Computed values

formula; space group; case; functional; result
LiBSiO₄; I4̄, No. 82; using the LiBGeO₄ cell parameters; GGA-PBE; electron effective mass 0.56 m₀
TaAlCr₂Se₆; R3, No. 146; -; MACE-MPA-0 (machine-learned potential); bulk modulus 61 GPa